Simulation summary

## a-InGaZnO4 (low density, 4.75 g/cc), Ga atom (bonded to 4 O; 3.98 Å from the defect) at an O vacancy (charge +2; the missing O was bonded to 1 In, 1 Ga and 1 Zn; nearest metals In at 2.3 Å, Zn at 2.4 Å, Ga at 2.7 Å, Zn at 2.9 Å and Zn at 3.5 Å)
HSE06 on r2SCAN geometries results
remark: such values missed their lab check; a learned potential made the glass; includes a lasting rearrangement of the glass
gallium-71 quadrupolar coupling C_Q: -18.3 MHz